the reaction Ta(N(CH3)2)2* → Ta(N(CH3)2)* + N(CH3)2* on N-terminated ε-TaN(10-11)
functional: harmonic transition-state theory on r²SCAN+rVV10//rev-vdW-DF2
remark: the same calculation in rev-vdW-DF2 missed its lab check on barriers
decadic logarithm of the forward rate coefficient in s⁻¹ at 200 °C: 1.9
decadic logarithm of the forward rate coefficient in s⁻¹ at 300 °C: 3.8
decadic logarithm of the forward rate coefficient in s⁻¹ at 400 °C: 5.1
log10 kb (s⁻¹ per site, unit coverages) at 300 °C: 4.6

wurtzite AlN:O with 6.25% anion-site substitution and 2.08% of cation sites vacant for charge compensation, (0001) film at +1% biaxial strain, Al47N45O3 cell
functional: r²SCAN
remark: not checked against measurements
ε⊥(0) relative to c at fixed strain: 7.73
ε33^S (static): 9.48

gas-phase DEA channel TiF₂(OH)₂ + e⁻ → TiF₂(OH) + OH⁻
functional: PBE0-D3(BJ)//ωB97X-D3(BJ)
remark: not checked against measurements
0 K thermochemical threshold energy: 2.84 eV

amorphous SiO2 with 4.1 OH per nm², reaction O-H* + CoCp2 → O-Co(C5H5)* + CpH (CoCp2 = bis(cyclopentadienyl)cobalt) at a full inhibitor layer of acetic acid (bound by AcOH + OH* → C2H3O2* + H2O; 3.4 per nm²), less one molecule per cell,, 1.45 nm² cell, gas at 10 Pa
functional: transition-state theory on rev-vdW-DF2//r²SCAN+rVV10
remark: not checked against measurements; its electronic state is in doubt; one patch of a glass that a learned potential made; the slab has a lower form; with estimated vibrations
log10 of the first-order rate constant for desorption of the gaseous product in s⁻¹ at 250 °C: 9.7

Ga-substituted SiGe (F-43m, Ge-site dopant fraction 6.25%, dopant concentration 1.5×10²¹ cm⁻³), ordered alloy, periodic array of neutral dopants, at the undoped r2SCAN lattice
functional: r²SCAN
remark: not checked against measurements
spin-orbit-induced change in the band-filling energy Ev − EF of the undoped host at equivalent rigid-band hole doping: 0.056 eV

bare monoclinic HfO2(-111), Hf atom (bonded to 4 N, and to 2 O of the surface) of intact adsorbed Hf(NEtMe)4, coverage 0.76 per nm²
functional: r²SCAN ΔSCF on r²SCAN+rVV10 geometries
remark: not checked against measurements; less sure for a transition metal in a compound
Hf 4f7/2 binding energy shift relative to Hf bonded to 4 N in gas-phase Hf(NEtMe)4: 0.52 eV
initial-state part of the Hf 4f7/2 shift (relative to Hf bonded to 4 N in gaseous Hf(NEtMe)4): 1.41 eV
final-state (screening) part of the Hf 4f7/2 shift (relative to Hf bonded to 4 N in gaseous Hf(NEtMe)4): -0.89 eV

bixbyite In₂O₃, substitutional Zn impurity at the In site, in its lowest form at each charge
functional: HSE06
remark: not checked against measurements
lowest eigenvalue of the elastic dipole tensor in charge state -1, with the Fermi level at the VBM (positive for lattice expansion): -3.6 eV
P2 (principal elastic dipole components ordered P1 ≤ P2 ≤ P3, positive = expansive), q = -1, EF = E_VBM: -3.6 eV
largest elastic dipole eigenvalue at charge -1, Fermi energy at the valence-band maximum (positive if the lattice expands): -2.7 eV

cubic Rh (Fm-3m), free-standing (100) nanofilm (thickness 0.76 nm), 4 atomic layers, with 6.9 F atoms/nm² adsorbed in an ordered layer on the top face
functional: r²SCAN
remark: this method missed its lab check on elements' work functions; magnetic here, unlike the bulk, perhaps spuriously
average work function of the top and bottom surfaces: 5.80 eV

amorphous InGaZnO₄ generated with a cooling rate of 3 K/ps, O atom (bonded to 3 In and 1 Zn at 1.94 to 2.39 Å), defect-free, quenched sample 7
functional: r²SCAN with semicore states
remark: such values missed their lab check; a learned potential made the glass
¹⁷O quadrupole coupling C_Q (eQV_zz/h): 2.33 MHz

wurtzite GaN with 8.33% Be and 8.33% Zr on the cation sublattice, stress-free, one quasi-random Ga40Be4Zr4N48 cell
functional: r²SCAN+rVV10
average volume per cation: 22.67 Å³
lattice constant ratio (c/a): 1.615
internal parameter u averaged over the cell: 0.3789

CH₃CH(CH₃)OH* on Si-terminated TiSi₂(021) (C49 phase, cell with a < c < b)
functional: r²SCAN+rVV10//rev-vdW-DF2
remark: the same calculation in rev-vdW-DF2 missed its lab check on binding energies
harmonic ΔG_ads at 200 °C, 10 Pa: 0.52 eV
harmonic ΔG_ads at 300 °C, 10 Pa: 0.76 eV
harmonic ΔG_ads at 400 °C, 10 Pa: 1.01 eV

cubic IrAl (Pm-3m), free-standing (110) nanofilm (thickness 1.06 nm), 5 atomic layers, with 7.9 H atoms/nm² adsorbed in an ordered layer on the top face
functional: PBEsol on rescaled r²SCAN geometries
DOS at EF per conductor atom: 0.244 states/(eV atom)

aqueous cleavage of the Si-O bond of Si(CH3)3-OSi(OH)3 (a cluster model of a silylated oxide or low-k film) by F⁻ with NH4⁺, 3 further explicit waters, etchant at 1 mol/L, its parts already together, associative path
functional: r²SCAN-D4/SMD//B3LYP-D4
remark: this method missed its lab check; the change with temperature is unreliable
log10 of the Eyring rate constant per bond (s⁻¹) at 80 °C and 1 M preassociated etchant: -1.6

gas-phase ion-pair formation e⁻ + Ga(iPr) → Ga⁺ + iPr⁻ + e⁻
functional: r²SCAN-D4//ωB97X-D3(BJ)
remark: not checked against measurements
0 K thermochemical threshold energy: 8.60 eV

ionizing electron–RuF(CO)₄ collision in the gas phase that yields the RuF(CO)₃ cation, a neutral CO fragment and 2 free electrons
functional: r²SCAN-D4//ωB97X-D3(BJ)
remark: not checked against measurements
0 K thermochemical threshold energy: 9.27 eV

[SiO(OH)₃]⁻ + C₂H₅NO₂ = [Si(C₂H₃NO₂)(OH)₃]⁻ + H₂O (aqueous), ligand, in any protonation state: acetohydroxamate
functional: r²SCAN-D4/SMD//B3LYP-D4 with 12 explicit outer waters
remark: not checked against measurements, and ωB97M-V/SMD's mean absolute error on binding constants is 1.8 log units
log_10 K (25 °C): -1.5